Computed values

Formula  Space group  System  Functional  Remark  Net spin moment of the cell [μB]  Largest spin moment on one atom [μB]
rhombohedral CaZnSbH  R3m  Sn at the Sb position, 12.5% Sn  vdW-DF-cx  doubtful  0.287  0.073